Zn2BeMgS4 (No. 156) / GGA-PBEsol / effective mass of electrons 0.23 m0
MoY2O6 (No. 121) / r2SCAN meta-GGA / effective mass of electrons 2.88 m0
Zn6S2Te3Se (No. 1) / GGA-PBEsol / effective mass of electrons 0.11 m0
Cs2NaSbSe4 (I-42m) / GGA-PBEsol / effective mass of electrons 0.73 m0
Bi2Ba3O5Se (No. 123) / rMGGAC / effective mass of electrons 0.25 m0
LiNaRb2Te2 (No. 115) / GGA-PBEsol / effective mass of electrons 0.22 m0
Rb2Cs2HFBr2 (No. 10) / GGA-PBEsol (remark: doubtful) / effective mass of electrons 1.05 m0
AlIn2P2Sb (No. 8) / GGA-PBEsol / effective mass of electrons 0.06 m0
Cu2RbCs3AsP (No. 6) / vdW-DF3-opt1 / effective mass of electrons 0.39 m0
LiBSe2 (No. 122) / GGA-PBEsol / effective mass of electrons 0.40 m0
PbRhHfLi (No. 216) / GGA-PBEsol (remark: doubtful) / effective mass of electrons 2.38 m0
AlInGaBSbAs3 (Pm) / HSE06 hybrid DFT / effective mass of electrons 0.17 m0
CaKI2Br (No. 1) / DFT-LDA / effective mass of electrons 0.33 m0
MgHgF4 (P4/mmm) / DFT-LDA / effective mass of electrons 0.40 m0
GaInS2 (No. 11) / GGA-PBEsol / effective mass of electrons 0.36 m0
Bi2AuK4Rb (No. 166) / MS1 / effective mass of electrons 0.16 m0